Calculated properties

PuICl (P3m1) by HSE06 => computed E_gap 0.52 eV
Rb2Pd2Hg (R-3m) by r2SCAN+rVV10 => ΔH_f -0.14 eV/atom